Within HSE06 on r2SCAN geometries, an H atom (neighbours Ga at 1.70 Å (which has 3 O), Ga at 1.78 Å (3 O); nearest O at 2.74 and 2.77 Å) at an O vacancy holding one H (charge +1; as H on metal; the missing O was bonded to 2 Ga and 2 Zn; nearest metals Ga at 1.8 Å, Ga at 1.9 Å, Zn at 2.6 Å, Zn at 3.3 Å and Zn at 3.6 Å) in amorphous InGaZnO4 with a low mass density of 5.24 g cm⁻³ (remark: such values missed their lab check, which had only other elements; a learned potential made the glass) is found to have an electric quadrupole coupling constant C_Q of the ²H nucleus of 0.077 MHz and an asymmetry parameter of the nuclear quadrupole interaction of 0.16.
Within rev-vdW-DF2, the transfer of one oxygen atom from adsorbed MoO2N to the Mo/N-terminated β-Mo2N(001) surface to leave adsorbed MoON is found to have a length of the breaking Mo-O bond in the transition state of 2.48 angstrom, an imaginary frequency of the transition state (magnitude, rigid slab) of 148 cm⁻¹, a transition-state net Bader charge of the adsorbate of -1.84 e and a zero-point energy correction to the forward activation energy of -0.04 eV.
Within LAK, LiPdAl2 in Fm-3m (r2SCAN structure) is found to have a specific Sharvin conductance, (001) plane of 0.664 ×10¹⁵ S/m², a specific Sharvin conductance, (110) plane of 0.678 ×10¹⁵ S/m² and a specific Sharvin conductance, (111) plane of 0.723 ×10¹⁵ S/m².
t-ZrO2 (P42/nmc) (clamped to the polar phase's (001) plane at +1% biaxial strain, in its own lowest orientation) was studied in r2SCAN+rVV10, where its average Bader charge per Zr atom equals 2.69 e and its average Bader charge per O atom equals -1.35 e.
An O atom (bonded to 2 Ga and 1 Zn; 3.97 Å from the defect) at interstitial H (charge -1; as H on metal; nearest metals Zn at 1.7 Å, Zn at 1.7 Å, Ga at 2.8 Å, Ga at 3.0 Å and Ga at 3.4 Å) in In-Ga-Zn oxide (amorphous, 1:3:2 metal atomic ratio) was studied in HSE06 on r2SCAN geometries (remark: such values missed their lab check; a learned potential made the glass; usually not the lowest form at this charge), where its C_Q (e²qQ/h) of ¹⁷O equals 5.35 MHz.
the gas-phase dissociative ionization e⁻ + PH(NMe2) → P(NMe2) + H⁺ + 2 e⁻ was studied in PBE0-D3(BJ)//ωB97X-D3(BJ) (remark: not checked against measurements), where its thermochemical threshold at 0 K equals 16.77 eV.
Within RPBE, the (50-51) symmetric tilt boundary about the [1-210] axis in hexagonal close-packed Ru (remark: the same calculation in r2SCAN missed its lab check) is found to have an E_GB of 1.533 J m⁻².
Within r2SCAN+rVV10, a Co atom (in C6H5CoO; bonded to 6 C, and to 2 Mo of the surface) of the adsorbed product of the step CoCp(CO)2 → Co(C5H5)(CO)* + CO* on clean (110) surface of molybdenum (coverage 0.89 per nm²) (remark: the product may have lower forms) is found to have a shortest Co–C bond of 1.90 angstrom, a maximum Co–C bond length of 2.09 angstrom, a shortest adsorbate–surface Co–Mo distance of 2.43 angstrom, a length of the longest bond from cobalt to surface molybdenum of 2.62 angstrom and a vertical position with respect to the top non-H surface atom prior to adsorption of 1.9 angstrom.
the gas-phase dissociative electron attachment e⁻ + ZnH(NEt2) → Zn(NEt2)⁻ + H was studied in B2GP-PLYP-D3(BJ)//ωB97X-D3(BJ) (remark: not checked against measurements), where its thermochemical threshold at 0 K equals 2.15 eV.
A complex of an O vacancy and a Cl-on-O substitution in cubic Cu2O in Pn-3m (charge +1) was studied in DFT-r2SCAN, where its Bader charge of one O atom 4.3 Å from the defect center equals -1.10 e and its Bader charge of one O atom 4.4 Å from the defect center equals -1.10 e.
In in place of one Si atom 1.5 Å below the Si-terminated CoSi2(111) surface was studied in BEEF-vdW on rescaled rev-vdW-DF2 geometries (remark: the same calculation in rev-vdW-DF2 missed its lab check on pure metals; the thin clean slab is slightly more stable with its upper planes slid; metastable, as the impurity lies lower away from the site), where its In-on-Si defect formation energy E_f (chemical potentials: gas-phase InH3 − 3/2 H2 for In, elemental solid for Si) equals 0.24 eV and its energy of the impurity at this site relative to the same kind of site 6.1 Å deep (negative means more stable here) equals 0.17 eV.
single Zr adatom on a free-standing pristine 1H-MoS2 monolayer was studied in RPBE on r2SCAN+rVV10 geometries (remark: the same calculation in r2SCAN+rVV10 missed its lab check; a lower state that displaces an atom of the sheet isn't counted), where its adsorption energy at the most stable site, relative to the isolated atom (positive = bound) equals 2.52 eV.